{"formula": "lanthanum rhodium arsenide La2RhAs2", "sg": "No. 194", "case": "(11-20) facet, 4.2 Å film", "xc": "DFT-PBEsol", "theoretical band gap Eg [eV]": 0.00}
{"formula": "D022 TaPd3", "sg": "I4/mmm", "case": "Ir substituting for Ta, 1 in 9", "xc": "DFT (r2SCAN)", "a-axis length [Å]": 3.897, "c-axis lattice parameter [Å]": 7.968, "mean distance between the dopant and its 12 nearest neighbours [Å]": 2.782, "relative change in volume per atom [%]": -0.374}
{"formula": "ZrMoN2", "sg": "R-3", "case": "Sc substituting for Zr (site 2 of 2), 1 in 12", "xc": "optB88-vdW", "density of states N(E) averaged over approximately EF ± 0.4 eV [states/eV per atom]": 0.330}
{"formula": "YSc2ZrSb2", "sg": "I4mm", "case": "neutral Y vacancy, 30-atom cell, from the pure elements", "xc": "PET-OMat-S (machine-learned potential)", "formation enthalpy [eV]": 2.50}
{"formula": "CaFeOSe", "sg": "No. 62", "case": "neutral Fe self-interstitial, 32-atom cell", "xc": "DFT (r2SCAN)", "max. displacement of host atoms [Å]": 0.891}
{"formula": "Bi5SbS2Te7", "sg": "No. 8", "case": "sheet, 1 layer", "xc": "rVV10", "CBM depth below vacuum [eV]": 4.73}
{"formula": "intermetallic TaNi6Cu5", "sg": "No. 10", "xc": "EAM (force field)", "remark": "without LO-TO splitting", "highest-frequency Γ mode without LO–TO splitting [cm^-1]": 299}
{"formula": "intermetallic Ti3Ni2", "sg": "No. 123", "case": "(110) facet, 8.4 Å film", "xc": "mBEEF", "remark": "doubtful: it includes the strain energy of another functional's geometry", "specific surface energy [J/m²]": 1.67}
{"formula": "InAl4N2P3", "sg": "No. 160", "xc": "hybrid DFT (HSE06)", "a-axis length [Å]": 3.642, "c-axis lattice parameter [Å]": 44.83, "calculated density [g/cc]": 3.324, "mean distance to the closest neighbouring atom [Å]": 2.107, "minimum atomic pair distance r_min [Å]": 1.871}
{"formula": "strontium ruthenium rhodium silicide Sr2RuRhSi2", "sg": "No. 115", "case": "Si-site Ge, 12.5% Ge", "xc": "DFT (r2SCAN)", "remark": "doubtful: it relaxed to a cell whose proportions differ from the given one's by over 8%", "density of states N(E) averaged over approximately EF ± 0.4 eV [states/eV per atom]": 0.506}
{"formula": "Si (silicon)", "sg": "No. 11", "case": "(001) facet, 15.7 Å film, hydrogen-capped", "xc": "DFT (r2SCAN)", "γ (relative to bulk and molecular H2) [J/m²]": 0.150}
{"formula": "zirconium tantalum silicide Zr3TaSi2", "sg": "No. 42", "case": "(110) facet, 6.8 Å film", "xc": "hybrid DFT (HSE06)", "E_vac − EF [eV]": 3.34}
{"formula": "intermetallic Pd8Au3", "sg": "No. 12", "case": "(001) facet, 9.7 Å film", "xc": "hybrid DFT (HSE06)", "remark": "doubtful: it includes the strain energy of another functional's geometry", "specific surface energy [J/m²]": 1.45}
{"formula": "intermetallic Ba2Ag6In", "sg": "No. 164", "xc": "hybrid DFT (HSE06)", "density of states N(E) averaged over approximately EF ± 0.4 eV [states/eV per atom]": 0.372, "shear modulus (VRH average) [GPa]": 11.20, "Hill Young's modulus EH [GPa]": 30.87, "C11 [GPa]": 51.69, "C12 [GPa]": 31.77, "C13 [GPa]": 41.16}
{"formula": "intermetallic TiMo6", "sg": "No. 69", "case": "(100) facet, 4.7 Å film", "xc": "DFT-PBEsol", "density of states N(E) averaged over approximately EF ± 0.2 eV [states/eV per atom]": 1.031}
{"formula": "AlB2-type yttrium diboride", "case": "Y-site Cr, 1 in 8", "xc": "DFT (r2SCAN)", "energy of substitution [eV]": 1.59}
{"formula": "titanium niobium germanide Ti3Nb3Ge4", "sg": "No. 5", "case": "Ge-site Si (site 1 of 3), 1 in 12", "xc": "DFT (r2SCAN)", "a-axis length [Å]": 9.590, "unit cell dimension b [Å]": 9.654, "c-axis lattice parameter [Å]": 3.507, "mean distance between the dopant and its 9 nearest neighbours [Å]": 2.624, "relative change in volume per atom [%]": -0.412}
{"formula": "intermetallic RuCoCu4Au3", "sg": "No. 44", "xc": "PET-OMat-S (machine-learned potential)", "volume per atom [Å³ per atom]": 14.2}
{"formula": "SrAg2GeS4", "sg": "I222", "xc": "evGW0@r2SCAN", "median energy of optical transitions [eV]": 6.689}
{"formula": "intermetallic TiTa2NbCo8", "sg": "No. 25", "case": "neutral vacant Co site (site 1 of 4), 24-atom cell", "xc": "DFT (r2SCAN)", "remark": "doubtful", "average outward breathing displacement of the defect's nearest neighbours [Å]": -0.095, "max. displacement of host atoms [Å]": 0.137}
{"formula": "MgTe", "sg": "Pmmn", "case": "(010) surface, 21.0 Å film", "xc": "LAK", "remark": "doubtful: it includes the strain energy of another functional's geometry", "specific surface energy [J/m²]": 0.28}
{"formula": "cesium zinc hydride Cs3ZnH5", "sg": "No. 140", "case": "Zn-site Au, 1 in 4", "xc": "hybrid DFT (HSE06)", "theoretical max. energy gap near EF [eV]": 2.952, "theoretical energy gap between occupied and unoccupied states [eV]": 0.000, "total spin magnetic moment of the cell [Bohr magnetons]": 1, "highest spin moment of any atom [Bohr magnetons]": 0.281}
{"formula": "iron arsenide Fe3As", "sg": "No. 194", "case": "(10-10) facet, 13.0 Å film", "xc": "HSE03", "density of states N(E) averaged over approximately EF ± 0.2 eV [states/eV per atom]": 0.342, "spin polarization near EF [%]": -25.44, "highest spin moment of any atom [Bohr magnetons]": 3.066}
{"formula": "strontium hafnium lead oxide Sr2HfPbO6", "sg": "No. 14", "xc": "DD-RSH-CAM", "theoretical max. energy gap near EF [eV]": 5.115, "theoretical energy gap between occupied and unoccupied states [eV]": 5.115}
{"formula": "intermetallic ScPd", "sg": "No. 221", "case": "neutral vacant Sc site, 32-atom cell", "xc": "hybrid DFT (HSE06)", "density of states N(E) averaged over approximately EF ± 0.4 eV [states/eV per atom]": 0.508}
{"formula": "Ta2W3Mo2", "sg": "C2/m", "case": "Sc substituting for Ta, 25% Sc", "xc": "r2SCAN+SOC", "density of states N(E) averaged over approximately EF ± 0.4 eV [states/eV per atom]": 0.522}
{"formula": "intermetallic CaAg6Ga4", "sg": "No. 187", "case": "Ag-site Pb (10-fold site), 1 in 18", "xc": "DFT-PBEsol", "energy of substitution [eV]": 0.60}
{"formula": "intermetallic V5Cr3", "sg": "No. 123", "case": "(110) facet, 6.1 Å film", "xc": "HSE12s", "theoretical band gap Eg [eV]": 0.00}
{"formula": "magnesium silver germanide Mg4Ag3Ge", "sg": "No. 166", "case": "neutral vacant Mg site (14-fold site), 32-atom cell, from the pure elements", "xc": "DFT (LDA)", "remark": "doubtful: it includes the strain energy of another functional's geometry", "formation enthalpy [eV]": 1.70}
{"formula": "MgAg2Cu", "sg": "I4/mmm", "case": "(100) surface, 6.0 Å film", "xc": "DFT (r2SCAN)", "density of states N(E) averaged over approximately EF ± 0.2 eV [states/eV per atom]": 0.325}
{"formula": "magnesium cadmium telluride MgCd5Te6", "sg": "No. 146", "case": "Cd-site Mn (site 1 of 3), 1 in 10", "xc": "hybrid DFT (HSE06)", "theoretical max. energy gap near EF [eV]": 1.823, "theoretical energy gap between occupied and unoccupied states [eV]": 1.823, "total spin magnetic moment of the cell [Bohr magnetons]": 5, "highest spin moment of any atom [Bohr magnetons]": 4.648}
{"formula": "ZnSnO3", "sg": "R-3c", "xc": "DFT (r2SCAN)", "volume per atom [Å³ per atom]": 11.5}